First-principles data

Pb2HgS2Cl2 (C2/m), +2% biaxial strain in the (001) plane
functional: DFT (r2SCAN)
calculated minimum direct band gap: 2.597 eV

Sn4GeTe5 (I4), +3% biaxial strain in the (001) plane, other dimensions held
functional: GLLB-SC
calculated minimum direct band gap: 1.044 eV